* Sc<sub>2</sub>Ge<sub>2</sub>S<sub>5</sub> (P-3m1, trigonal): DFT-LDA softest optical mode frequency at q = 0 (negative if unstable) 35.76 cm-1
* CsPbBr<sub>2</sub>Cl (P4/mmm, tetragonal), -1% biaxial strain parallel to (110): AM05 softest optical mode frequency at q = 0 (negative if unstable) -50.03 cm-1
* wurtzite cadmium(II) oxide, +3% biaxial (11-20) strain at constant perpendicular cell length: DFT (PBEsol) softest optical mode frequency at q = 0 (negative if unstable) 59.09 cm-1
* LuSiGeNbO<sub>8</sub> (I-4m2, tetragonal): r2SCAN meta-GGA softest optical mode frequency at q = 0 (negative if unstable) 109.7 cm-1, average ε<sub>∞</sub> 4.349, orientationally averaged refractive index in the long-wavelength limit 2.085, birefringence (n<sub>e</sub> − n<sub>o</sub>) 0.084
* AlBNP (P3m1, trigonal), +2% biaxial strain parallel to (0001): PW91 softest optical mode frequency at q = 0 (negative if unstable) 182.4 cm-1
* EuPbTi2O6 (I-42m): MACE-MPA-0 (machine-learned potential) softest optical mode frequency at q = 0 (negative if unstable) -89.29 cm-1
* HfTiO4 (I41/amd): DFT (PBEsol) softest optical mode frequency at q = 0 (negative if unstable) 106.3 cm-1, average ε<sub>∞</sub> 5.019, orientationally averaged refractive index in the long-wavelength limit 2.240, birefringence (n<sub>e</sub> − n<sub>o</sub>) 0.205; vs experimental value: HfTiO4 (orthorhombic, Pbcn): refractive index = 2.2 (film, at 550 nm, annealed, XPS Hf:Ti 0.38:0.62)
* Ni<sub>6</sub>Si<sub>2</sub>Ge (P-6, hexagonal): PET-OMat-S (machine-learned potential) softest optical mode frequency at q = 0 (negative if unstable) 100.7 cm-1